Q: What does DFT-r2SCAN give for the calcium scandium sulfide CaScS<sub>2</sub> (#166)?
A: The elastic constant C13 is 51.99 GPa, the elastic constant C33 is 144.2 GPa, the elastic constant C44 is 70.49 GPa, the Poisson's ratio (Hill average) is 0.216, the longitudinal speed of sound in a polycrystal is 7.127 km/s and the transverse speed of sound in a polycrystal is 4.289 km/s.

Task: estimate the LDA+SOC result for TaPd intermetallic (#129).
Answer: elastic constant C13 188.8 GPa, elastic constant C33 332.4 GPa, elastic constant C44 126.0 GPa and Poisson's ratio (Hill average) 0.368

Q: What does GFN1-xTB (tight binding) give for titanium monoselenide (TiSe) (#187)?
A: The elastic constant C13 is 63.51 GPa, the elastic constant C33 is 166.7 GPa, the elastic constant C44 is 38.30 GPa, the Poisson's ratio (Hill average) is 0.295, the longitudinal speed of sound in a polycrystal is 4.301 km/s and the transverse speed of sound in a polycrystal is 2.318 km/s.

Q: What does DFT-PBEsol give for RbBrCl<sub>2</sub> (#166)?
A: The elastic constant C13 is 5.40 GPa, the elastic constant C33 is 33.92 GPa, the elastic constant C44 is 6.02 GPa, the Poisson's ratio (Hill average) is 0.301, the longitudinal speed of sound in a polycrystal is 2.566 km/s and the transverse speed of sound in a polycrystal is 1.370 km/s.

Task: estimate the DFT-PBEsol result for Ni5PdIn2 (I4/mmm).
Answer: elastic constant C13 150.4 GPa, elastic constant C33 218.3 GPa, elastic constant C44 102.7 GPa, largest spin moment on one atom 0.296 μB, Poisson's ratio (Hill average) 0.326 and longitudinal speed of sound in a polycrystal 5.190 km/s

Q: What does DFT-r2SCAN give for Ag3BiKRb2Sb (R3m)?
A: The elastic constant C13 is 11.71 GPa, the elastic constant C33 is 35.45 GPa, the elastic constant C44 is 8.88 GPa, the Poisson's ratio (Hill average) is 0.329, the longitudinal speed of sound in a polycrystal is 2.317 km/s and the transverse speed of sound in a polycrystal is 1.169 km/s.

Task: estimate the DFT-r2SCAN result for BeIn<sub>2</sub>SiN<sub>4</sub> (#121).
Answer: elastic constant C13 137.2 GPa, elastic constant C33 278.9 GPa, elastic constant C44 114.1 GPa, Poisson's ratio (Hill average) 0.282, longitudinal speed of sound in a polycrystal 7.141 km/s and transverse speed of sound in a polycrystal 3.933 km/s

Q: What does DFT-PBEsol give for Cs2Rb2HgSb2 (R-3m)?
A: The elastic constant C13 is 6.54 GPa, the elastic constant C33 is 28.87 GPa, the elastic constant C44 is 2.46 GPa, the Poisson's ratio (Hill average) is 0.326, the longitudinal speed of sound in a polycrystal is 2.070 km/s and the transverse speed of sound in a polycrystal is 1.052 km/s.

Q: What does DFT-r2SCAN give for Ni8Ga (I4/mmm)?
A: The elastic constant C13 is 170.3 GPa, the elastic constant C33 is 286.7 GPa, the elastic constant C44 is 132.8 GPa, the largest spin moment on one atom is 0.609 μB, the Poisson's ratio (Hill average) is 0.304 and the longitudinal speed of sound in a polycrystal is 6.022 km/s.

Task: estimate the DFT-r2SCAN result for Ti<sub>2</sub>NiAl<sub>3</sub> intermetallic (#166) (on the lattice of Hf2NiAl3).
Answer: elastic constant C13 39.32 GPa, elastic constant C33 191.9 GPa, elastic constant C44 70.26 GPa, largest spin moment on one atom 1.008 μB, Poisson's ratio (Hill average) 0.182 and longitudinal speed of sound in a polycrystal 6.893 km/s

Task: estimate the DFT-PBEsol result for BaAu<sub>2</sub> intermetallic (#191).
Answer: elastic constant C13 34.66 GPa, elastic constant C33 50.28 GPa, elastic constant C44 21.47 GPa, Poisson's ratio (Hill average) 0.349, longitudinal speed of sound in a polycrystal 2.678 km/s and transverse speed of sound in a polycrystal 1.291 km/s

Task: estimate the DFT-PBEsol result for Eu2In6Cd (P-3m1).
Answer: elastic constant C13 38.08 GPa, elastic constant C33 68.00 GPa, elastic constant C44 16.19 GPa, largest spin moment on one atom 6.885 μB, Poisson's ratio (Hill average) 0.348 and longitudinal speed of sound in a polycrystal 2.984 km/s

Task: estimate the SG4 result for TaCu2 (I4/mmm).
Answer: elastic constant C13 165.5 GPa, elastic constant C33 200.6 GPa, elastic constant C44 116.1 GPa, Poisson's ratio (Hill average) 0.362, longitudinal speed of sound in a polycrystal 4.509 km/s and transverse speed of sound in a polycrystal 2.099 km/s

Q: What does DFT-r2SCAN give for ZrPt<sub>3</sub> intermetallic (#139)?
A: The elastic constant C13 is 187.0 GPa, the elastic constant C33 is 339.3 GPa, the elastic constant C44 is 116.8 GPa, the Poisson's ratio (Hill average) is 0.314, the longitudinal speed of sound in a polycrystal is 4.644 km/s and the transverse speed of sound in a polycrystal is 2.417 km/s.

Task: estimate the DFT-r2SCAN result for Ag<sub>2</sub>AuAl intermetallic (#123).
Answer: elastic constant C13 104.7 GPa, elastic constant C33 131.5 GPa, elastic constant C44 38.73 GPa, Poisson's ratio (Hill average) 0.380, longitudinal speed of sound in a polycrystal 3.818 km/s and transverse speed of sound in a polycrystal 1.679 km/s

Q: What does DFT-PBEsol give for AuCu2Al (P4/mmm)?
A: The elastic constant C13 is 134.3 GPa, the elastic constant C33 is 190.8 GPa, the elastic constant C44 is 74.25 GPa, the Poisson's ratio (Hill average) is 0.356, the longitudinal speed of sound in a polycrystal is 4.538 km/s and the transverse speed of sound in a polycrystal is 2.146 km/s.

Q: What does DFT-r2SCAN give for the potassium zinc cobalt hydride K<sub>2</sub>ZnCoH<sub>6</sub> (#164)?
A: The elastic constant C13 is 1.71 GPa, the elastic constant C33 is 177.3 GPa, the elastic constant C44 is 10.56 GPa, the largest spin moment on one atom is 0.747 μB, the Poisson's ratio (Hill average) is 0.240 and the longitudinal speed of sound in a polycrystal is 4.563 km/s.

Task: estimate the DFT-PBEsol result for BaAgSeF (#129).
Answer: elastic constant C13 44.15 GPa, elastic constant C33 64.94 GPa, elastic constant C44 31.80 GPa, Poisson's ratio (Hill average) 0.301, longitudinal speed of sound in a polycrystal 3.687 km/s and transverse speed of sound in a polycrystal 1.968 km/s

Q: What does DFT-r2SCAN give for W2CoPt2Ni (P4mm) (on the lattice of Fe2CoPt2Ni)?
A: The elastic constant C13 is 312.9 GPa, the elastic constant C33 is 493.2 GPa, the elastic constant C44 is 230.7 GPa, the largest spin moment on one atom is 1.938 μB, the Poisson's ratio (Hill average) is 0.308 and the longitudinal speed of sound in a polycrystal is 5.658 km/s.

Task: estimate the DFT-r2SCAN result for In6GaP7 (R3).
Answer: elastic constant C13 38.15 GPa, elastic constant C33 136.1 GPa, elastic constant C44 32.41 GPa, Poisson's ratio (Hill average) 0.278, Vickers hardness (empirical estimate) 5.562 GPa and longitudinal speed of sound in a polycrystal 5.075 km/s

Task: estimate the DFT (LDA) result for Fe<sub>3</sub>ZnCd<sub>2</sub> intermetallic (#123).
Answer: elastic constant C13 123.9 GPa, elastic constant C33 181.8 GPa, elastic constant C44 90.98 GPa, largest spin moment on one atom 2.474 μB, magnetocrystalline anisotropy (positive for an easy axis) 0.060 meV/atom and magnetocrystalline anisotropy per volume (positive for an easy axis) 0.706 MJ/m³

Q: What does DFT-PBEsol give for the silver cadmium indium sulfide AgCd<sub>2</sub>InS<sub>4</sub> (#121)?
A: The elastic constant C13 is 55.82 GPa, the elastic constant C33 is 74.53 GPa, the elastic constant C44 is 24.47 GPa, the Poisson's ratio (Hill average) is 0.376, the longitudinal speed of sound in a polycrystal is 4.150 km/s and the transverse speed of sound in a polycrystal is 1.848 km/s.

Q: What does DFT-PBEsol give for NaLiNb2Te4 (P-3m1)?
A: The elastic constant C13 is 32.78 GPa, the elastic constant C33 is 79.67 GPa, the elastic constant C44 is 30.92 GPa, the Poisson's ratio (Hill average) is 0.242, the longitudinal speed of sound in a polycrystal is 3.887 km/s and the transverse speed of sound in a polycrystal is 2.267 km/s.

Q: What does DFT-r2SCAN give for CdScPS (#160)?
A: The elastic constant C13 is 49.56 GPa, the elastic constant C33 is 99.70 GPa, the elastic constant C44 is 11.37 GPa, the Poisson's ratio (Hill average) is 0.395, the longitudinal speed of sound in a polycrystal is 4.793 km/s and the transverse speed of sound in a polycrystal is 1.994 km/s.